Relaxed structures from a DFT study of a Si vacancy near the interface of SiO2 on the polar faces of 4H-SiC (model 3)

They can include metastable forms and reference structures, such as a clean host or a free molecule. Learned potentials proposed many of the starting structures, and made any amorphous part.

A periodic cell (C91H8O62Si118, charge +1, net moment 1 μB), relaxed in r2SCAN:
279
Lattice="11.0972 0 0 -0.4268 11.089 0 -0.2774 0.1456 26.3739" pbc="T T T"
C 4.106 4.511 0.608
C 3.256 7.5 0.586
C 8.015 0.805 0.678
C 5.014 1.544 0.706
C 10.11 3.03 0.738
C 7.119 3.781 0.683
C 1.135 5.236 0.748
C 5.491 9.662 0.678
C 0.023 0.068 0.752
C 1.942 2.201 0.763
C 9.277 5.983 0.8
C 6.294 6.725 0.765
C 0.315 8.186 0.795
C 8.49 8.996 0.829
C 2.401 10.427 0.848
Si 3.701 2.77 1.238
Si 9.755 1.278 1.274
Si 6.721 2.046 1.312
Si 0.707 3.515 1.341
Si 8.829 4.26 1.326
Si 5.831 4.997 1.299
Si 2.848 5.756 1.258
Si 8.009 7.218 1.349
Si 4.992 7.959 1.295
Si 4.176 10.902 1.284
Si -0.124 6.469 1.37
Si 2.012 8.673 1.369
Si 10.212 9.461 1.403
Si 7.154 10.202 1.371
Si 1.608 0.559 1.622
C 9.715 1.29 3.204
C 6.711 2.045 3.213
C 3.711 2.781 3.179
C 0.725 3.516 3.24
C 8.831 4.252 3.231
C 5.839 4.999 3.202
C 2.864 5.747 3.18
C 7.995 7.227 3.244
C 4.991 7.96 3.2
C 4.16 10.909 3.209
C -0.119 6.468 3.261
C 2.023 8.681 3.262
C 10.161 9.438 3.284
C 7.146 10.183 3.25
C 1.601 0.558 3.414
Si 8.426 2.521 3.842
Si 5.425 3.28 3.827
Si 2.438 4.017 3.827
Si 7.551 5.486 3.844
Si 4.561 6.236 3.818
Si 6.705 8.452 3.847
Si 6.29 0.326 3.866
Si 3.33 1.064 3.886
Si 0.297 1.806 3.906
Si 10.536 4.746 3.879
Si 1.588 6.961 3.868
Si 9.709 7.71 3.879
Si 3.724 9.191 3.857
Si 0.751 9.901 3.942
Si 8.866 10.665 3.871
C 8.434 2.515 5.739
C 2.444 4.016 5.735
C 4.553 6.249 5.734
C 6.704 8.446 5.744
C 6.301 0.339 5.779
C 3.323 1.065 5.775
C 0.313 1.796 5.787
C 5.438 3.291 5.768
C 10.529 4.739 5.793
C 7.547 5.481 5.779
C 1.582 6.966 5.765
C 9.701 7.702 5.772
C 3.723 9.203 5.757
C 0.747 9.915 5.818
C 8.861 10.654 5.765
Si 5.821 5.034 6.328
Si 1.605 0.564 6.403
Si 9.714 1.284 6.385
Si 6.747 2.072 6.406
Si 3.726 2.79 6.365
Si 0.739 3.518 6.389
Si 8.816 4.218 6.413
Si 2.85 5.74 6.361
Si -0.125 6.466 6.396
Si 7.993 7.216 6.362
Si 4.992 7.973 6.356
Si 2.024 8.686 6.407
Si 10.132 9.421 6.411
Si 7.151 10.167 6.374
Si 4.17 10.924 6.39
C 3.765 2.803 8.241
C 2.855 5.752 8.25
C 7.984 7.17 8.24
C 4.98 7.956 8.242
C 1.619 0.561 8.297
C 9.74 1.256 8.258
C 6.835 2.163 8.319
C 0.762 3.509 8.276
C 8.734 4.127 8.325
C -0.135 6.445 8.284
C 2.021 8.688 8.296
C 10.138 9.405 8.302
C 7.161 10.139 8.258
C 4.192 10.937 8.27
Si 6.27 6.768 8.841
Si 8.045 0.776 8.878
Si 5.064 1.596 8.892
Si 2.047 2.287 8.927
Si 10.154 2.965 8.891
Si 4.076 4.52 8.876
Si 1.153 5.231 8.919
Si 9.242 5.917 8.9
Si 3.283 7.461 8.919
Si 8.438 8.906 8.927
Si 5.453 9.681 8.888
Si 2.472 10.42 8.92
Si -0.52 11.131 8.937
C 7.474 3.448 8.973
Si 0.311 8.181 8.951
C 7.229 3.681 10.49
C 8.03 0.737 10.739
C 4.159 4.487 10.736
C 6.316 6.69 10.694
C 5.011 1.529 10.758
C 2.063 2.28 10.825
C 10.178 2.963 10.758
C 1.183 5.23 10.81
C 9.322 5.962 10.769
C 3.299 7.43 10.819
C 8.461 8.882 10.831
C 5.453 9.637 10.764
C 2.466 10.401 10.808
C -0.526 11.135 10.845
C 0.34 8.195 10.866
Si 5.917 4.937 11.202
Si 6.752 1.993 11.257
Si 8.904 4.214 11.284
Si 1.619 0.549 11.446
Si 9.686 1.271 11.443
Si 0.756 3.501 11.42
Si 8.034 7.137 11.426
Si 5.022 7.905 11.376
Si 7.167 10.117 11.394
Si 4.182 10.882 11.391
Si 3.778 2.765 11.46
Si 2.879 5.703 11.465
Si -0.08 6.466 11.469
Si 2.053 8.694 11.49
Si 10.158 9.421 11.524
C 5.893 4.951 13.03
C 6.74 1.99 13.064
C 8.915 4.232 13.102
C 5.047 7.861 13.242
C 1.623 0.581 13.324
C 0.724 3.507 13.293
C 8.033 7.093 13.345
C 7.155 10.096 13.262
C 4.208 10.874 13.267
C 9.63 1.285 13.364
C 3.811 2.778 13.428
C 2.887 5.665 13.412
C -0.049 6.472 13.386
C 2.095 8.716 13.413
C 10.168 9.446 13.484
Si 6.342 0.326 13.763
Si 7.549 5.246 13.846
Si 4.667 6.108 13.818
Si 6.753 8.338 13.837
Si 3.38 1.017 13.914
Si 0.256 1.785 13.854
Si 8.297 2.642 13.853
Si 5.668 3.289 13.855
Si 10.519 4.741 13.882
Si 3.87 9.147 13.95
Si 2.406 3.906 14.035
Si 1.673 6.991 14.026
Si 9.724 7.667 14.016
Si 8.791 10.646 14.011
Si 0.825 9.985 14.074
C 7.164 3.728 15.079
O 6.471 0.565 15.375
O 4.907 5.882 15.425
O 3.45 0.845 15.534
O 0.114 1.863 15.465
O 10.183 4.785 15.505
H 9.687 7.625 15.497
O 6.714 8.23 15.459
O 4.239 9.128 15.575
O 8.464 10.658 15.64
O 2.079 3.629 15.664
O 1.822 7.217 15.65
O 1.044 10.239 15.714
H 7.158 3.733 16.164
Si 1.045 2.646 16.527
Si 5.554 8.721 16.482
Si 7.113 11.091 16.456
Si 2.433 0.164 16.597
Si 4.725 6 17.028
Si 10.515 4.875 17.09
Si 1.888 6.745 17.203
O 1.74 1.444 17.337
O 6.292 9.934 17.264
O 3.182 5.821 17.42
O 0.575 5.905 17.419
O 7.915 1.182 17.47
O 0.045 3.441 17.515
O 5.205 7.492 17.469
O 5.52 4.824 17.771
O 2.766 10.524 17.805
O 9.334 5.468 18.028
O 1.876 7.813 18.415
Si 7.61 1.65 18.968
O 7.046 3.162 19.007
Si 5.734 4.088 19.196
Si 9.643 6.259 19.443
O 10.54 7.627 19.399
Si 2.607 10.522 19.421
O 4.474 3.166 19.628
O 6.541 0.662 19.695
Si 0.939 8.2 19.699
O 9.006 1.598 19.788
O 1.178 9.813 19.801
O 3.853 9.607 19.925
O 8.197 6.68 20.007
O 3.078 0.929 20.058
O 5.994 5.22 20.316
O 10.434 5.169 20.363
O 5.898 7.87 20.506
Si 3.856 2.172 20.762
Si 6.788 6.55 20.778
Si 4.795 8.925 21.049
O 1.379 7.618 21.157
Si 6.287 0.59 21.309
Si 9.056 1.692 21.395
O 5.035 1.536 21.676
O 2.93 3.04 21.759
O 9.405 3.194 21.834
Si 10.361 4.491 21.828
O 5.592 10.15 21.771
O 10.133 0.669 22.018
O 7.61 1.23 21.993
O 2.798 5.689 22.098
O 3.834 8.112 22.055
Si 2.479 7.268 22.293
O 0.697 4.125 22.45
O 7.117 6.375 22.36
Si 2.298 4.242 22.626
O 9.657 5.565 22.791
O 8.729 9.649 23.269
Si 8.262 6.001 23.428
Si 9.495 11.068 23.454
O 2.013 7.6 23.851
O -0.133 11.026 24.126
O 2.703 4.187 24.214
O 8.658 7.286 24.31
Si 8.048 8.747 24.427
O 9.027 0.841 24.483
O 7.77 4.924 24.505
O 6.44 8.626 24.534
O 5.275 4.146 24.617
O 7.136 2.443 24.672
O 3.947 9.127 24.69
O 5.951 11.117 24.672
O 4.071 6.417 24.767
Si 3.157 7.743 25.042
Si 3.907 4.833 25.106
Si 7.585 1.004 25.193
Si 6.755 3.894 25.197
Si 5.373 9.688 25.191
Si 0.813 0.408 25.567
O 1.35 1.985 25.717
O 8.528 9.441 25.803
O 1.739 10.567 25.797
H 4.745 1.673 25.98
H 9.865 3.205 26.013
H 0.801 5.373 26.023
H 6.039 6.87 26.044
H 9.03 6.144 26.084
H 0.035 8.336 26.07

A periodic cell (C91H8O62Si118, charge +1, net moment 1 μB), relaxed in r2SCAN:
279
Lattice="11.0972 0 0 -0.4268 11.089 0 -0.2774 0.1456 26.3739" pbc="T T T"
C 4.12 4.497 0.593
C 3.27 7.486 0.584
C 0.036 0.052 0.738
C 8.029 0.789 0.658
C 5.024 1.526 0.686
C 1.954 2.184 0.741
C 10.127 3.013 0.714
C 7.132 3.766 0.661
C 1.152 5.222 0.738
C 6.309 6.712 0.748
C 5.505 9.646 0.669
C 9.296 5.97 0.782
C 0.331 8.173 0.786
C 8.507 8.986 0.809
C 2.412 10.41 0.836
Si 3.711 2.753 1.217
Si 9.769 1.263 1.255
Si 6.734 2.029 1.288
Si 0.722 3.499 1.322
Si 8.846 4.244 1.3
Si 5.846 4.983 1.285
Si 2.864 5.74 1.254
Si 8.026 7.208 1.327
Si 5.009 7.942 1.29
Si 4.186 10.885 1.271
Si -0.107 6.456 1.359
Si 2.027 8.657 1.367
Si 10.226 9.447 1.393
Si 7.17 10.187 1.356
Si 1.621 0.544 1.609
C 9.727 1.276 3.186
C 6.722 2.023 3.182
C 3.715 2.76 3.152
C 0.74 3.499 3.222
C 8.85 4.238 3.199
C 5.856 4.981 3.179
C 2.882 5.729 3.175
C -0.1 6.457 3.248
C 8.014 7.22 3.218
C 5.008 7.94 3.194
C 7.162 10.166 3.234
C 4.167 10.888 3.194
C 2.038 8.664 3.26
C 10.175 9.425 3.276
C 1.611 0.542 3.402
Si 6.299 0.304 3.836
Si 8.436 2.509 3.81
Si 5.43 3.256 3.793
Si 2.452 4 3.816
Si 10.555 4.734 3.85
Si 7.573 5.478 3.812
Si 4.583 6.212 3.821
Si 6.721 8.435 3.836
Si 3.341 1.047 3.872
Si 0.307 1.792 3.892
Si 1.608 6.941 3.866
Si 9.724 7.696 3.866
Si 3.742 9.168 3.855
Si 0.765 9.885 3.935
Si 8.877 10.653 3.858
C 6.302 0.306 5.742
C 8.434 2.51 5.712
C 5.432 3.255 5.696
C 2.451 3.996 5.729
C 7.574 5.482 5.711
C 4.592 6.208 5.732
C 6.722 8.434 5.739
C 3.327 1.042 5.765
C 0.317 1.785 5.778
C 10.554 4.734 5.758
C 1.61 6.943 5.769
C 9.719 7.694 5.764
C 3.744 9.17 5.761
C 0.761 9.897 5.814
C 8.869 10.648 5.757
Si 6.724 2.047 6.324
Si 8.832 4.237 6.335
Si 5.88 4.966 6.325
Si 1.608 0.551 6.393
Si 9.709 1.285 6.365
Si 3.733 2.771 6.351
Si 0.742 3.511 6.376
Si 2.892 5.712 6.369
Si -0.104 6.457 6.382
Si 8.007 7.204 6.351
Si 5.02 7.927 6.365
Si 2.042 8.665 6.405
Si 10.143 9.415 6.401
Si 7.155 10.16 6.361
Si 4.176 10.898 6.375
C 6.762 2.223 8.237
C 3.715 2.769 8.243
C 6.011 4.838 8.243
C 8.014 7.217 8.246
C 1.602 0.553 8.295
C 9.713 1.28 8.251
C 0.711 3.517 8.275
C 8.658 4.191 8.25
C 2.919 5.701 8.27
C -0.115 6.442 8.282
C 5.032 7.893 8.264
C 2.041 8.666 8.302
C 10.144 9.419 8.3
C 7.15 10.185 8.258
C 4.192 10.912 8.266
C 7.143 3.751 8.427
Si 7.999 0.856 8.848
Si 10.986 0.058 8.925
Si 5.029 1.591 8.857
Si 2.015 2.284 8.911
Si 10.066 3.006 8.863
Si 4.212 4.452 8.876
Si 1.185 5.226 8.906
Si 9.241 5.946 8.869
Si 6.345 6.649 8.857
Si 3.318 7.424 8.917
Si 0.319 8.184 8.941
Si 8.439 8.937 8.913
Si 5.456 9.649 8.877
Si 2.466 10.41 8.911
C 7.994 0.815 10.731
C 6.341 6.676 10.746
C 10.975 0.07 10.843
C 5.003 1.564 10.751
C 2.029 2.293 10.827
C 10.102 2.997 10.754
C 4.179 4.468 10.779
C 1.183 5.238 10.813
C 9.291 5.973 10.766
C 3.303 7.427 10.831
C 8.449 8.918 10.835
C 5.447 9.641 10.767
C 2.459 10.414 10.81
C 0.329 8.206 10.867
Si 6.708 2.019 11.326
Si 1.601 0.561 11.444
Si 9.663 1.294 11.442
Si 0.729 3.524 11.419
Si 8.902 4.264 11.368
Si 5.872 4.984 11.357
Si 5.023 7.906 11.394
Si 7.145 10.148 11.392
Si 4.177 10.889 11.39
Si 3.748 2.779 11.481
Si 2.882 5.703 11.481
Si -0.081 6.476 11.471
Si 8.024 7.171 11.453
Si 2.05 8.698 11.491
Si 10.147 9.441 11.521
C 6.716 2.028 13.116
C 8.888 4.259 13.165
C 5.868 4.982 13.153
C 1.604 0.595 13.326
C 0.699 3.524 13.297
C 5.032 7.883 13.266
C 7.139 10.125 13.264
C 4.193 10.895 13.271
C 9.608 1.307 13.365
C 2.869 5.678 13.438
C -0.064 6.49 13.389
C 8.028 7.12 13.379
C 2.082 8.729 13.425
C 3.787 2.787 13.458
C 10.154 9.467 13.485
Si 6.321 0.338 13.783
Si 3.356 1.028 13.927
Si 0.238 1.799 13.856
Si 8.285 2.657 13.902
Si 5.638 3.307 13.936
Si 10.517 4.768 13.909
Si 7.535 5.28 13.93
Si 4.629 6.15 13.881
Si 6.739 8.364 13.857
Si 1.655 7.005 14.043
Si 9.719 7.694 14.031
Si 3.854 9.168 13.964
Si 8.778 10.666 14.013
Si 2.382 3.919 14.054
Si 0.808 9.999 14.077
C 7.162 3.735 15.152
O 6.452 0.579 15.392
O 3.426 0.844 15.546
O 0.085 1.874 15.465
O 10.189 4.823 15.527
O 4.863 5.942 15.484
H 9.709 7.657 15.513
O 6.697 8.265 15.48
O 4.223 9.157 15.591
O 8.45 10.681 15.642
O 2.042 3.641 15.68
O 1.787 7.21 15.672
O 1.016 10.249 15.718
H 7.17 3.726 16.237
Si 1.009 2.651 16.538
Si 5.537 8.757 16.506
Si 7.106 11.116 16.469
Si 2.404 0.168 16.608
Si 10.501 4.886 17.119
Si 4.707 6.048 17.088
Si 1.864 6.761 17.233
O 1.707 1.449 17.342
O 6.283 9.967 17.283
O 7.914 1.214 17.47
O -0.001 3.435 17.525
O 0.579 5.884 17.475
O 3.169 5.86 17.48
O 5.19 7.544 17.511
O 5.518 4.871 17.808
O 2.735 10.528 17.815
O 9.313 5.497 18.032
O 1.834 7.852 18.42
Si 7.61 1.674 18.973
O 7.046 3.186 19.008
Si 5.731 4.104 19.218
O 10.514 7.646 19.422
Si 2.591 10.53 19.433
Si 9.625 6.271 19.458
O 4.474 3.17 19.624
O 6.538 0.683 19.691
Si 0.913 8.22 19.722
O 9.007 1.615 19.786
O 1.162 9.831 19.831
O 3.842 9.614 19.921
O 8.178 6.68 20.024
O 3.073 0.939 20.059
O 10.426 5.166 20.349
O 5.985 5.216 20.357
O 5.88 7.869 20.511
Si 3.853 2.18 20.763
Si 6.773 6.556 20.803
Si 4.782 8.934 21.049
O 1.362 7.622 21.168
Si 6.286 0.6 21.306
Si 9.061 1.694 21.396
O 5.034 1.545 21.675
O 2.925 3.051 21.75
O 9.415 3.192 21.839
Si 10.361 4.496 21.821
O 5.589 10.159 21.759
O 10.135 0.659 22.002
O 7.612 1.234 21.986
O 2.798 5.699 22.092
O 3.816 8.13 22.054
Si 2.47 7.275 22.3
O 0.697 4.141 22.445
O 7.106 6.396 22.383
Si 2.299 4.253 22.622
O 9.651 5.582 22.763
O 8.736 9.636 23.251
Si 8.265 6.001 23.43
Si 9.503 11.054 23.439
O 2.01 7.597 23.859
O -0.125 11.008 24.11
O 2.71 4.186 24.205
O 8.669 7.278 24.318
Si 8.057 8.741 24.418
O 9.034 0.834 24.459
O 7.792 4.9 24.487
O 6.45 8.614 24.521
O 5.287 4.149 24.595
O 7.133 2.426 24.654
O 3.956 9.116 24.683
O 5.961 11.101 24.656
O 4.077 6.412 24.754
Si 3.164 7.736 25.045
Si 3.92 4.828 25.097
Si 7.593 0.99 25.177
Si 6.764 3.879 25.18
Si 5.384 9.674 25.183
Si 0.823 0.388 25.554
O 1.36 1.964 25.696
O 8.54 9.445 25.786
O 1.746 10.544 25.785
H 4.751 1.65 25.961
H 9.886 3.182 25.989
H 0.821 5.364 26.012
H 6.049 6.861 26.027
H 9.058 6.136 26.067
H 0.056 8.328 26.062

A periodic cell (C91H8O62Si118, charge +2), relaxed in r2SCAN:
279
Lattice="11.0972 0 0 -0.4268 11.089 0 -0.2774 0.1456 26.3739" pbc="T T T"
C 4.12 4.497 0.593
C 3.272 7.486 0.585
C 0.037 0.053 0.737
C 8.03 0.789 0.658
C 5.025 1.525 0.687
C 1.955 2.184 0.741
C 10.127 3.013 0.713
C 7.133 3.766 0.661
C 1.153 5.223 0.74
C 6.309 6.712 0.75
C 5.505 9.646 0.67
C 9.297 5.971 0.784
C 0.332 8.172 0.787
C 8.506 8.986 0.809
C 2.413 10.411 0.838
Si 9.77 1.262 1.247
Si 3.711 2.753 1.21
Si 6.735 2.028 1.279
Si 0.722 3.499 1.318
Si 8.845 4.244 1.292
Si 5.846 4.982 1.277
Si 2.867 5.741 1.25
Si 8.027 7.209 1.321
Si 5.008 7.942 1.286
Si 4.188 10.883 1.268
Si -0.106 6.456 1.355
Si 2.028 8.656 1.363
Si 10.227 9.448 1.387
Si 7.169 10.188 1.352
Si 1.621 0.543 1.606
C 9.728 1.275 3.185
C 6.723 2.024 3.183
C 3.714 2.76 3.153
C 0.739 3.5 3.224
C 8.85 4.238 3.2
C 5.857 4.981 3.18
C 2.884 5.729 3.179
C 8.014 7.222 3.218
C 5.008 7.939 3.198
C 7.161 10.168 3.236
C 4.169 10.888 3.198
C -0.099 6.457 3.252
C 2.039 8.664 3.261
C 10.176 9.426 3.274
C 1.611 0.542 3.402
Si 6.3 0.305 3.831
Si 8.439 2.506 3.797
Si 5.427 3.255 3.78
Si 2.451 4 3.812
Si 10.555 4.734 3.844
Si 7.574 5.482 3.798
Si 4.585 6.212 3.816
Si 6.721 8.437 3.833
Si 3.34 1.045 3.867
Si 0.309 1.791 3.887
Si 1.61 6.941 3.864
Si 9.726 7.698 3.861
Si 3.743 9.167 3.853
Si 0.766 9.884 3.931
Si 8.879 10.652 3.852
C 8.436 2.51 5.712
C 5.43 3.256 5.697
C 2.448 3.997 5.729
C 7.575 5.485 5.711
C 4.595 6.205 5.745
C 6.722 8.438 5.739
C 6.303 0.312 5.756
C 3.326 1.041 5.764
C 0.318 1.785 5.776
C 10.549 4.734 5.771
C 1.611 6.942 5.771
C 9.721 7.696 5.763
C 3.746 9.17 5.763
C 0.763 9.897 5.813
C 8.87 10.647 5.755
Si 6.725 2.053 6.292
Si 3.723 2.768 6.346
Si 8.828 4.237 6.301
Si 5.883 4.965 6.291
Si 8.01 7.216 6.346
Si 1.608 0.548 6.391
Si 9.717 1.278 6.36
Si 0.742 3.507 6.377
Si 2.888 5.71 6.371
Si -0.102 6.462 6.383
Si 5.023 7.932 6.367
Si 2.043 8.665 6.405
Si 10.146 9.415 6.399
Si 7.161 10.161 6.361
Si 4.172 10.897 6.376
C 9.72 1.274 8.246
C 3.704 2.766 8.238
C 8.017 7.228 8.241
C 1.603 0.551 8.293
C 6.774 2.27 8.265
C 0.704 3.517 8.275
C 8.613 4.179 8.275
C 6.044 4.809 8.27
C 2.922 5.698 8.27
C -0.117 6.44 8.282
C 5.035 7.891 8.264
C 2.043 8.665 8.302
C 10.147 9.419 8.299
C 7.15 10.193 8.257
C 4.195 10.916 8.266
C 7.144 3.753 8.404
Si 10.992 0.052 8.928
Si 8.018 0.852 8.851
Si 5.009 1.594 8.86
Si 2.006 2.279 8.915
Si 10.071 2.989 8.864
Si 4.196 4.438 8.879
Si 1.183 5.225 8.912
Si 9.238 5.968 8.872
Si 6.358 6.666 8.859
Si 3.319 7.424 8.921
Si 0.32 8.185 8.946
Si 8.444 8.946 8.918
Si 5.458 9.651 8.881
Si 2.466 10.409 8.915
C 7.992 0.814 10.726
C 5.002 1.563 10.746
C 10.101 2.997 10.748
C 6.34 6.676 10.741
C 10.974 0.07 10.843
C 2.029 2.293 10.827
C 4.177 4.468 10.774
C 1.181 5.238 10.813
C 9.291 5.972 10.761
C 3.302 7.427 10.831
C 8.449 8.917 10.835
C 5.446 9.64 10.767
C 2.457 10.414 10.81
C 0.328 8.206 10.868
Si 6.704 2.005 11.33
Si 1.6 0.56 11.449
Si 9.663 1.292 11.447
Si 0.731 3.525 11.424
Si 8.914 4.267 11.371
Si 5.861 4.993 11.36
Si 5.019 7.908 11.398
Si 7.144 10.144 11.397
Si 4.174 10.886 11.395
Si 3.745 2.778 11.487
Si 2.879 5.707 11.486
Si -0.078 6.478 11.477
Si 8.023 7.172 11.457
Si 2.049 8.699 11.496
Si 10.147 9.441 11.528
C 6.714 2.027 13.114
C 5.866 4.982 13.15
C 8.886 4.259 13.16
C 1.602 0.596 13.327
C 0.696 3.524 13.295
C 5.032 7.882 13.265
C 7.138 10.124 13.264
C 4.192 10.896 13.27
C 9.607 1.307 13.363
C 2.868 5.678 13.436
C -0.065 6.49 13.392
C 8.027 7.119 13.376
C 2.081 8.731 13.423
C 3.786 2.787 13.455
C 10.153 9.468 13.486
Si 6.319 0.336 13.789
Si 3.354 1.027 13.931
Si 0.237 1.799 13.861
Si 8.284 2.657 13.902
Si 5.636 3.307 13.935
Si 10.515 4.768 13.915
Si 7.534 5.28 13.929
Si 4.627 6.15 13.887
Si 6.737 8.364 13.862
Si 1.657 7.008 14.047
Si 9.718 7.694 14.036
Si 3.853 9.169 13.967
Si 8.777 10.665 14.018
Si 2.38 3.919 14.056
Si 0.808 10 14.083
C 7.16 3.735 15.147
O 6.457 0.585 15.391
O 3.426 0.843 15.546
O 0.079 1.879 15.466
O 10.169 4.813 15.525
O 4.868 5.934 15.483
H 9.703 7.655 15.516
O 6.695 8.26 15.48
O 4.226 9.161 15.588
O 8.449 10.68 15.641
O 2.041 3.639 15.675
O 1.802 7.223 15.669
O 1.017 10.251 15.718
H 7.167 3.727 16.233
Si 1.007 2.652 16.543
Si 5.536 8.755 16.51
Si 7.107 11.118 16.476
Si 2.406 0.167 16.614
Si 10.492 4.889 17.12
Si 4.703 6.042 17.092
Si 1.864 6.763 17.232
O 1.706 1.45 17.34
O 6.282 9.967 17.281
O 0.567 5.899 17.441
O 7.918 1.216 17.471
O 0.002 3.443 17.525
O 3.162 5.849 17.469
O 5.181 7.542 17.508
O 5.517 4.869 17.811
O 2.736 10.526 17.816
O 9.308 5.497 18.035
O 1.837 7.844 18.424
Si 7.612 1.675 18.976
O 7.046 3.186 19.005
Si 5.732 4.101 19.223
O 10.514 7.643 19.418
Si 2.591 10.528 19.439
Si 9.621 6.272 19.463
O 4.473 3.168 19.626
O 6.543 0.68 19.691
Si 0.912 8.218 19.724
O 9.01 1.619 19.787
O 1.162 9.828 19.83
O 3.843 9.613 19.922
O 8.176 6.683 20.028
O 3.072 0.938 20.06
O 5.987 5.212 20.362
O 10.423 5.165 20.35
O 5.874 7.864 20.512
Si 3.855 2.177 20.766
Si 6.771 6.555 20.807
Si 4.781 8.932 21.052
O 1.358 7.62 21.171
Si 6.289 0.596 21.307
Si 9.063 1.695 21.396
O 5.037 1.542 21.675
O 2.929 3.047 21.756
O 9.412 3.193 21.845
Si 10.36 4.495 21.822
O 5.591 10.156 21.762
O 10.14 0.662 22.002
O 7.616 1.228 21.989
O 2.8 5.698 22.095
O 3.812 8.134 22.06
Si 2.469 7.273 22.298
O 0.698 4.139 22.444
O 7.106 6.399 22.387
Si 2.298 4.251 22.62
O 9.654 5.581 22.768
O 8.738 9.636 23.251
Si 8.268 6.004 23.43
Si 9.507 11.053 23.434
O 2.01 7.592 23.862
O -0.121 11.005 24.108
O 2.706 4.188 24.208
O 8.673 7.278 24.325
Si 8.061 8.741 24.416
O 9.042 0.83 24.464
O 7.792 4.908 24.494
O 6.453 8.614 24.527
O 5.286 4.142 24.597
O 7.141 2.428 24.655
O 3.955 9.118 24.687
O 5.961 11.103 24.659
O 4.084 6.413 24.759
Si 3.165 7.734 25.038
Si 3.919 4.827 25.09
Si 7.598 0.989 25.17
Si 6.765 3.881 25.174
Si 5.385 9.674 25.179
Si 0.826 0.388 25.548
O 1.36 1.965 25.698
O 8.541 9.446 25.788
O 1.75 10.546 25.789
H 4.752 1.648 25.961
H 9.887 3.184 25.988
H 0.824 5.364 26.014
H 6.048 6.862 26.028
H 9.058 6.138 26.068
H 0.057 8.324 26.062
